Computed values

ωB97M-V//ωB97X-D3(BJ) run on gas-phase dissociative electron attachment e⁻ + LaH(NMe2)2 → La(NMe2)2⁻ + H (remark: not checked against measurements) finished: thermochemical threshold energy at 0 K = 2.41 eV
PBE0-D3(BJ)//ωB97X-D3(BJ) run on gas-phase ion-pair formation e⁻ + SiH3(NMe2) → SiH3⁻ + NMe2⁺ (rearranged) + e⁻ (remark: not checked against measurements) finished: thermochemical threshold energy at 0 K = 8.17 eV